First-principles data

When CdHgSe2 (R3m) is calculated with PET-OMat-S (machine-learned potential) (remark: without LO-TO splitting), the highest optical phonon frequency at Γ is 168 cm⁻¹.
When TiSiC$_2$ (P3m1, no. 156) is calculated with PBEsol (remark: without LO-TO splitting), the highest optical phonon frequency at Γ is 721 cm⁻¹.
We ran PBEsol on full-Heusler NbFe$_2$Al (+1.5% biaxial strain in the (001) plane) (remark: without LO-TO splitting) and found that its highest optical phonon frequency at Γ is 348 cm⁻¹.
When La$_2$BAlO$_6$ (P4/mmm, no. 123) is calculated with PET-OMat-S (machine-learned potential) (remark: without LO-TO splitting), the highest optical phonon frequency at Γ is 730 cm⁻¹.